Calculated properties

* orthorhombic Al2CaSr5O8F2 (Fmm2), lithium on the strontium site, crystallographic site 8d, x/a = 0.17, y/b = 0, z/c = 0.34: DD-RSH-CAM (remark: further charges may be stable) charge-state transition level (3+/+) referenced to the VBM 1.53 eV, charge-state transition level (3+/+) under the CBM 6.28 eV, charge-state transition level (+/-) referenced to the VBM 2.06 eV, charge-state transition level (+/-) under the CBM 5.75 eV
* wurtzite ZnO (P63mc), Cu on Zn's site next to S on O's site: hybrid DFT (HSE06) (remark: Cu_Zn–S_O can rearrange into a lower defect; at or just beyond a band edge in HSE06) charge-state transition level (0/-) referenced to the VBM 2.60 eV, charge-state transition level (0/-) under the CBM -0.07 eV
* monoclinic Al2K3As3 (P21/m), praseodymium on the potassium site, 2e site (0.03, 0.25, 0.15): hybrid DFT (HSE06) (remark: 4f levels left out) charge-state transition level (2+/+) referenced to the VBM 1.23 eV, charge-state transition level (2+/+) under the CBM 0.86 eV, charge-state transition level (+/0) referenced to the VBM 1.69 eV, charge-state transition level (+/0) under the CBM 0.40 eV
* Ba2TiO4 (P21/c), interstitial Ti: hybrid DFT (HSE06) charge-state transition level (4+/3+) referenced to the VBM 2.26 eV, charge-state transition level (4+/3+) under the CBM 3.51 eV, charge-state transition level (3+/2+) referenced to the VBM 3.62 eV, charge-state transition level (3+/2+) under the CBM 2.15 eV, charge-state transition level (2+/+) referenced to the VBM 4.38 eV, charge-state transition level (2+/+) under the CBM 1.38 eV
* PtIn6Ge2O9 (Fm-3m), In on Pt's site: r2SCAN with HSE06 band edges charge-state transition level (0/-) referenced to the VBM 1.99 eV, charge-state transition level (0/-) under the CBM 0.55 eV
* wolframite-type MgMoO4 (P2/c), interstitial O: hybrid DFT (HSE06) charge-state transition level (2+/+) referenced to the VBM 1.15 eV, charge-state transition level (2+/+) under the CBM 2.80 eV, charge-state transition level (+/0) referenced to the VBM 1.55 eV, charge-state transition level (+/0) under the CBM 2.40 eV, charge-state transition level (0/2-) referenced to the VBM 3.34 eV, charge-state transition level (0/2-) under the CBM 0.61 eV
* monoclinic CaAl2O4 (monocalcium aluminate) (P21/m), magnesium on the aluminum site, 2e site (0.35, 0.25, 0.87): hybrid DFT (HSE06) (remark: further charges may be stable) charge-state transition level (0/-) referenced to the VBM 0.68 eV, charge-state transition level (0/-) under the CBM 6.20 eV
* 2H-molybdenum disulfide, silver on the molybdenum site: r2SCAN+rVV10 with HSE06 band edges charge-state transition level (0/-) referenced to the VBM 0.62 eV, charge-state transition level (0/-) under the CBM 0.85 eV, charge-state transition level (-/2-) referenced to the VBM 1.12 eV, charge-state transition level (-/2-) under the CBM 0.35 eV